Computed values

## rhombohedral AgBi2RbSe4 (space group R-3m, No. 166)
r²SCAN+rVV10 results
density: 6.90 g cm⁻³
energy relative to competing phases: 9 meV per atom
cohesive energy (E_coh): 3.11 eV/atom

## double perovskite Ba2NiMoO6 (space group Fm-3m)
r²SCAN+rVV10 results
density: 6.77 g cm⁻³
energy relative to competing phases: -49 meV per atom
cohesive energy (E_coh): 5.83 eV/atom

## orthorhombic Be2Co3Si (space group Immm, No. 71)
r2SCAN results
density: 6.81 g cm⁻³
energy relative to competing phases: -16 meV per atom
cohesive energy (E_coh): 4.84 eV/atom
N(EF): 0.24 per eV per atom

## orthorhombic CrCs2O3 (space group Cmce, No. 64)
r²SCAN+U results
density: 4.66 g cm⁻³
energy relative to competing phases: 33 meV per atom

## TlBa2SbO6 (space group Fm-3m)
r2SCAN results
density: 7.76 g cm⁻³
energy relative to competing phases: 5 meV per atom
cohesive energy (E_coh): 4.68 eV/atom

## hexagonal Ba2BrO3Tl (space group P6_3/mmc, No. 194)
r2SCAN results
density: 6.05 g cm⁻³
energy relative to competing phases: -26 meV per atom
cohesive energy (E_coh): 4.43 eV/atom

## triclinic C2H4N3S2Cl (space group P-1, No. 2)
r²SCAN+D4 results
density: 1.82 g cm⁻³
energy relative to competing phases: 116 meV per atom

## tetragonal C2LaNi (space group I4_1md, No. 109)
r2SCAN results
density: 6.45 g cm⁻³
energy relative to competing phases: 119 meV per atom
cohesive energy (E_coh): 6.18 eV/atom
N(EF): 0.54 per eV per atom

## Li2Fe3O5 (space group P1)
PBE+U results
density: 4.49 g cm⁻³

## tetragonal Br4ClCsPb2 (space group I4/mcm, No. 140)
r²SCAN+rVV10 results
density: 5.76 g cm⁻³
energy relative to competing phases: -4 meV per atom
cohesive energy (E_coh): 3.20 eV/atom

## PdBrCl (space group P21)
r²SCAN+rVV10 results
density: 5.21 g cm⁻³
energy relative to competing phases: 7 meV per atom
cohesive energy (E_coh): 2.96 eV/atom

## monoclinic Fe3Li4O8Ru (space group Pm, No. 6)
r²SCAN+U results
density: 4.89 g cm⁻³
energy relative to competing phases: 52 meV per atom

## perovskite CoO3Pr (space group Pnma, No. 62)
r²SCAN+U results
density: 7.47 g cm⁻³
energy relative to competing phases: -35 meV per atom
experiment: density = 7.575 g/cm³ (perovskite, from unit-cell volume)

## orthorhombic CaInRh (space group Pnma, No. 62)
r2SCAN results
density: 6.54 g cm⁻³
energy relative to competing phases: -13 meV per atom
cohesive energy (E_coh): 3.92 eV/atom
N(EF): 0.51 per eV per atom

## marcasite-type MnSb2
r²SCAN+rVV10 results
density: 6.93 g cm⁻³
energy relative to competing phases: 44 meV per atom
cohesive energy (E_coh): 3.13 eV/atom
N(EF): 0.36 per eV per atom

## trigonal F3H3Mg7Ni5O12 (space group P3m1, No. 156)
r²SCAN+U results
density: 4.15 g cm⁻³
energy relative to competing phases: 31 meV per atom

## hexagonal H3NdO3
r²SCAN+rVV10 results
density: 4.91 g cm⁻³
energy relative to competing phases: -62 meV per atom
experiment: density = 4.88 g/cm³

## hexagonal CoLaNS (space group P6_3mc, No. 186)
r²SCAN+rVV10 results
density: 5.61 g cm⁻³
energy relative to competing phases: 138 meV per atom
cohesive energy (E_coh): 5.52 eV/atom

## tetragonal MnO4S (space group I-4, No. 82)
r²SCAN+U results
density: 2.41 g cm⁻³
energy relative to competing phases: 69 meV per atom
experiment: MnO4S (α, Cmcm): density = 3.47 g/cm³ (X-ray density, from lattice constants)

## hexagonal BeRe3Si2V3 (space group P-62m, No. 189)
r2SCAN results
density: 11.22 g cm⁻³
cohesive energy (E_coh): 6.00 eV/atom
N(EF): 0.30 per eV per atom

## rhombohedral Cd2MnO6W (space group R3, No. 146)
r²SCAN+U results
density: 7.42 g cm⁻³
energy relative to competing phases: 32 meV per atom

## CaH(BH4) (space group Pmn21)
r2SCAN results
density: 1.42 g cm⁻³
energy relative to competing phases: 38 meV per atom
cohesive energy (E_coh): 3.27 eV/atom

## tetragonal As2AuY (space group P4/nmm, No. 129), spin-paired calculation
r2SCAN results
density: 8.86 g cm⁻³
cohesive energy (E_coh): 4.14 eV/atom
N(EF): 0.215 per eV per atom

## Ti3Ga4 (space group I4/mmm)
r2SCAN results
density: 6.27 g cm⁻³
energy relative to competing phases: 51 meV per atom
cohesive energy (E_coh): 4.09 eV/atom
N(EF): 0.69 per eV per atom

## triclinic CoLiO6Si2 (space group P1, No. 1)
r²SCAN+U results
density: 3.61 g cm⁻³

## Li3BiF6 (space group P21/m)
r2SCAN results
density: 5.14 g cm⁻³
energy relative to competing phases: 67 meV per atom
cohesive energy (E_coh): 4.11 eV/atom

## trigonal C4Ta5 (space group P-3m1, No. 164)
r²SCAN+rVV10 results
density: 14.71 g cm⁻³
cohesive energy (E_coh): 8.78 eV/atom
N(EF): 0.432 per eV per atom

## tetragonal HfS4Sr2 (space group I4/mmm, No. 139)
r²SCAN+rVV10 results
density: 4.47 g cm⁻³
energy relative to competing phases: 108 meV per atom
cohesive energy (E_coh): 5.39 eV/atom

## hexagonal AsNiPt (space group P-62m, No. 189)
r2SCAN results
density: 12.94 g cm⁻³
energy relative to competing phases: 205 meV per atom
cohesive energy (E_coh): 4.54 eV/atom
N(EF): 0.71 per eV per atom

## monoclinic BrIrTe (space group P2_1/m, No. 11)
r²SCAN+D4 results
density: 8.69 g cm⁻³
energy relative to competing phases: 36 meV per atom

## trigonal FeO8Se2Tl (space group P-3m1, No. 164)
r2SCAN results
density: 4.58 g cm⁻³
cohesive energy (E_coh): 3.78 eV/atom

## BaSrFe2O5 (space group C2)
r²SCAN+rVV10 results
density: 5.12 g cm⁻³
cohesive energy (E_coh): 5.50 eV/atom